- orthorhombic Rb2MnTe2 [Ibam], (1 1 0)-oriented surface, terminated by Rb over Te: r²SCAN+rVV10 surface energy σ 0.3 J/m2
- monoclinic iridium(V) fluoride [C2/c], (1 0 0)-oriented surface, terminated by F over F and IrF: r²SCAN+rVV10 surface energy σ 0.1 J/m2
- orthorhombic Na2S2O6·2H2O [Pnma], (0 1 0)-oriented surface, terminated by H over H (out of NaH), O, Na (out of NaH) and 2 O: r2SCAN surface energy σ 0.4 J/m2
- 1T-Ta2CS2 [P-3m1], (0001) surface, ending in S over Ta: r²SCAN+rVV10 surface energy σ 0.2 J/m2
- hexagonal YAuGe [P63mc], (10-10)-oriented surface, terminated by a half layer of Y over AuGe: r2SCAN surface energy σ 1.5 J/m2
- tetragonal MgPd3Al2 [P4/mmm], (1 0 0)-oriented surface, terminated by a half layer of Pd over MgAl2: r2SCAN surface energy σ 1.8 J/m2
- orthorhombic ErRuSi [Pnma], (1 0 0)-oriented surface, terminated by Er over Ru: r2SCAN surface energy σ 1.9 J/m2
- La2Sc2O5 [Imma], (011) surface, ending in half a plane of ScO2 over La: r2SCAN surface energy σ 1.4 J/m2
- tetragonal BaAgSeF [P4/nmm], (1 0 0)-oriented surface, terminated by BaAgSeF over BaAgSeF: r2SCAN surface energy σ 0.6 J/m2
- orthorhombic Sc7GeS5 [Cmcm], (1 0 0)-oriented surface, terminated by Sc7GeS5 over Sc7GeS5: r2SCAN surface energy σ 1.3 J/m2
- L-antimony(III) oxide fluoride, (0 0 1)-oriented surface, terminated by Sb over O: r²SCAN+rVV10 surface energy σ 0.3 J/m2
- hexagonal scandium oxysulphide [P63/mmc], (10-10)-oriented surface, terminated by a half layer of S over ScO: r2SCAN surface energy σ 1.0 J/m2
- monoclinic Ba2CaSnS4 [P2/m], (0 0 1)-oriented surface, terminated by a half layer of BaSn over S: r²SCAN+rVV10 surface energy σ 0.6 J/m2
- HoRu2SiC [Cmcm], (001) surface, ending in half a plane of HoSi over Ru: r2SCAN surface energy σ 2.3 J/m2
- tetragonal Cu2ZnGaTe4 [I-42m], (0 0 1)-oriented surface, terminated by a half layer of Cu over 2 Te: r²SCAN+rVV10 surface energy σ 0.6 J/m2
- Chevrel phase HoMo6Se8, (10-11)-oriented surface, terminated by a half layer of Ho over Se: r2SCAN surface energy σ 0.4 J/m2
- rhombohedral TiNbC2 [R-3m], (10-11)-oriented surface, terminated by a half layer of Nb over C: r2SCAN surface energy σ 3.0 J/m2
- tetragonal Sc2BC2 [I4/mmm], (0 0 1)-oriented surface, terminated by Sc over C: r2SCAN surface energy σ 2.0 J/m2
- rhombohedral Ga2Hf5N3 [R-3m], (01-12)-oriented surface, terminated by Ga over Hf, Hf, N and HfN: r2SCAN surface energy σ 1.7 J/m2
- MnSn5Se6 [C2/m], (10-1) surface, ending in Se over MnSn5Se4: r²SCAN+rVV10 surface energy σ 0.3 J/m2
- β-WB [Cmcm], (001) surface, ending in half a plane of WB over WB: r2SCAN surface energy σ 3.5 J/m2
- monoclinic ScSe2 [C2/m], (0 0 1)-oriented surface, terminated by Se over ScSe: r2SCAN surface energy σ 0.4 J/m2
- alpha-strontium monoaluminate, (1 0 0)-oriented surface, terminated by O over 2 O: r2SCAN surface energy σ 1.6 J/m2
- In3CrF6 [R-3], (01-12) surface, ending in In over F: r²SCAN+U surface energy σ 0.1 J/m2
- monoclinic Y2Pt6Al [C2/m], (1 0 0)-oriented surface, terminated by Y over 2 Pt: r2SCAN surface energy σ 1.7 J/m2
- Ta4Zn3 [P6/mmm], (10-11) surface, ending in half a plane of Zn over Ta: r2SCAN surface energy σ 2.6 J/m2
- trigonal SrZn2N2 [P-3m1], (10-10)-oriented surface, terminated by a half layer of Sr over ZnN: r2SCAN (remark: The ionisation energy lies outside the usual range, so it may be wrong) surface energy σ 0.9 J/m2
- rhombohedral SrTi(BO3)2 [R-3], (10-14)-oriented surface, terminated by O over O and B: r2SCAN surface energy σ 0.7 J/m2
- Ir2AuZn3 [Cmmm], (131) surface, ending in Ir2AuZn3 over Ir2AuZn3: r2SCAN surface energy σ 1.7 J/m2
- orthorhombic CuAl [Pnma], (1 0 0)-oriented surface, terminated by Al over Cu: r2SCAN surface energy σ 1.2 J/m2
- cubic Mg4B6O13 [I-43m], (1 1 0)-oriented surface, terminated by a half layer of B over 2 O: r2SCAN surface energy σ 1.4 J/m2
- monoclinic Bi5Cu4S10 [C2/m], (2 0 -1)-oriented surface, terminated by S over Bi: r2SCAN surface energy σ 0.2 J/m2